DFT results

Within MACE-MPA-0 (machine-learned potential), Cs2AlGaC4O12 (P-1) is found to have a transverse speed of sound in a polycrystal of 2.641 km/s and an elastic Debye temperature of 364.5 K.

Within HSE06, the (100) surface plane of tetragonal Au₃Ag₅ (#119) (film 10.2 angstroms in thickness) (remark: doubtful: it includes the strain energy of another functional's geometry) is found to have a surface energy of 0.88 J/m².

Within r2SCAN, a neutral Sn-site vacancy in hexagonal Ta₂Fe₃Sn (#194) (36-atom host supercell) is found to have a mean outward shift of the defect site's first shell of neighbours of -0.193 Å and a largest shift of a host atom of 0.200 Å.

The (010) surface plane of orthorhombic ordered In₀.₅Al₀.₅N (#33) (film 10.0 angstroms in thickness) was studied in HSE06, where its computed band gap equals 2.45 eV. Measurements on In0.5Al0.5N (alloy, wurtzite, P63mc) find an optical gap of 2.56 eV (film, sputtered on sapphire, degenerate n-type 10^20-10^21 cm-3, Burstein-Moss shifted).